Calculated properties

Y5Si2Sb2 in #64 was studied in r2SCAN, where its average volume per atom equals 26.1 Å^3/atom.

The (010) surface of Sr2Ga3 in Cmcm was studied in RPBE (remark: on (010), next to Ga and Sr), where its dissociative chemisorption energy of H2 with fragments on neighbouring sites at the RPBE level equals -0.30 eV.

Zr16GaBi15O56 in #166 was studied in r2SCAN, where its average volume per atom equals 14.3 Å^3/atom.

Within the study of a defect (r2SCAN, against HSE06's band edges, with one trapped carrier's self-interaction removed), a Cu(i) center in InB3O6 in #5 is found to have a defect formation enthalpy at mid-gap EF under the growth conditions most favourable to the defect of 0.84 eV and a Cu_i formation energy (EF at midgap, elemental Cu reference) of 0.84 eV.

Within r2SCAN, the (100) face of TiGe2O6 in #15 is found to have an E_surf of 0.66 J/m2.

SrTiB2O6 in #148 was studied in py-sc-fermi, on r2SCAN's energies with HSE06's band edges, where its Fermi energy EF above the valence band maximum at 700 K equals 1.82 eV and its log10 of the free hole concentration in cm⁻³ at 700 K equals 8.0.

Nd2O2Se in #164 was studied in optB86b-vdW, where its formation energy from the elements equals -3.14 eV per atom.

Pd8MgCa7Te8O48 in #147 was studied in r2SCANh, where its average volume per atom equals 12.6 Å^3/atom.

The (013) face of UIn2Sr3O9 in #14 was studied in r2SCAN, where its E_surf equals 1.15 J/m2.

Within HSEsol, Ga3In28AsO48 in #2 is found to have a formation energy from the elements of -1.70 eV per atom.

Within r2SCAN, the (11-23) surface of Al3O3N in R-3m is found to have an E_surf of 2.29 J/m2.

Bi16TaNb15O64 in P1 was studied in r2SCAN, where its mass density equals 7.38 g/cm³, its energy above the convex hull of competing phases equals 23 meV/atom and its cohesive energy of the solid equals 5.65 eV per atom.

Interstitial H in TiOsP in P-62m was studied in r2SCAN, where its total magnetic moment of the cell with one extra H atom relative to the pristine cell equals 0.00 μ_B.

Within r2SCAN, against HSE06's band edges, a Zr(As) center in Ag3AsS4 in #31 is found to have a position of the defect's donor level below E_CBM of 1.33 eV, an acceptor ionization energy ΔEA from the valence band edge of 0.23 eV and a deepest defect transition level, from the nearer of the VBM and CBM of 0.23 eV.

spinel Ga2ZnO4 was studied in G₀W₀@r2SCAN, before the exciton, where its calculated G0W0 band gap without excitonic effects equals 4.98 eV.

Within G0W0 with spin-orbit coupling, InSb7P8O32 in #8 is found to have a calculated bandgap of 5.06 eV.

HfAu3Te4 in #12 was studied in r2SCAN, where its average volume per atom equals 30.2 Å^3/atom.

Mg4O9As2 in #14 was studied in r2SCAN, where its optical dielectric constant calculated with r2SCAN equals 2.83.

Within r2SCAN, Rh3BSb in P63/m is found to have a bulk modulus B0 of 148 GPa.

Within r2SCAN+rVV10, CsBrO4 in I41/amd is found to have a mass density of 3.96 g/cm³, an energy above the convex hull of competing phases of 244 meV/atom and a cohesive energy of the solid of 2.76 eV per atom.

The (110) face of SnIn2O5 in #63 was studied in r2SCAN, where its E_surf equals 0.85 J/m2.

VAlO4 in #2 was studied in a search for hops corrected in HSE06 (with a learned potential, which alone relaxed some or all structures), where its HSE06 migration barrier of interstitial Cu along the lowest-energy path equals 1.413 eV.

Ca4N2HBr in #166 was studied in the study of doping limits (r2SCAN, against HSE06's band edges), where its n-type dopability limit below the conduction-band minimum (CBM) equals 0.44 eV and its Fermi-level limit for hole doping, measured upward from the top of the valence band equals 1.39 eV.

The (010) surface of Be15CoO16 in Cm was studied in r2SCAN, where its E_surf equals 1.47 J/m2.

ilmenite-type VCuO3 in #148 was studied in TASK, where its calculated bandgap equals 0.75 eV.

Within G₀W₀@r2SCAN, TlCsO2 in #166 (atoms: as cut, against: GaAs) is found to have a calculated G₀W₀ gap of 2.18 eV.

Within r2SCAN, CdDyRbSe3 in #63 is found to have an optical dielectric constant calculated with r2SCAN of 5.16.

The (0001) surface of Nb3WS8 in R3m (another cut) was studied in r2SCAN+rVV10, where its E_surf equals 0.20 J/m2.

Within r2SCAN+U, spiroffite (Mn2Te3O8) is found to have a shear modulus G of 25 GPa and a Young's modulus E of 62 GPa.

The (331) face of Ir2Sr2O7 in #227 was studied in r2SCAN, where its E_surf equals 1.12 J/m2.

The (11-20) face of AlYO3 in #185 was studied in r2SCAN, where its E_surf equals 0.86 J/m2.

The (110) surface of Pb2IBrF2 in P4/nmm was studied in r2SCAN+rVV10, where its ionisation energy I at the semilocal level equals 6.10 eV and its electron affinity (semilocal DFT) equals 3.78 eV.